Computed values

compound  symmetry  system  method  remark  result
Mg2ScNi9  R-3m  Cd substitutional on Mg (CdMg), 1 in 6  r2SCAN  -  N(E) within ~0.4 eV of EF 0.871 states/eV per atom; degree of spin polarisation around EF -43.13 %; net magnetic moment of the simulation cell (spin only) 9.933 μ_B; maximum local spin moment 0.464 μ_B
chromium (Cr)  Im-3m  Y substitutional (YCr), 1 in 32  r²SCAN+SOC  -  N(E) within ~0.4 eV of EF 0.670 states/eV per atom
CaTl2Br4(100) surface  C2/m  12.2 Å film  r²SCAN+SOC  -  electron affinity χ 2.9 eV
ordered Ba0.8Ca0.2F2  I4/m  -  LDA  doubtful  hole effective mass mh* harmonically averaged over directions 3.917 m_e